DFT results

At the PBEsol level, V4Bi4O15Cl (space group P1) shows a maximum site-projected spin moment of 0.598 μ_B.
At the PBE level, NaFeO2 (sodium ferrite) (space group C2/m) shows a maximum site-projected spin moment of 3.687 μ_B. Experimentally, NaFeO2 (β, Pna21) has an ordered moment of 4.2 μB (for Fe, 290 K).
According to PBEsol, FeCo(10-10) surface (space group R-3m) (film 5.7 angstroms in thickness) has a maximum site-projected spin moment of 2.822 μ_B.
According to PBE+D3(BJ), a neutral N vacancy (site 1 of 8) in SiGe5N8 (space group Pm) (28-atom cell) has a maximum site-projected spin moment of 0.319 μ_B.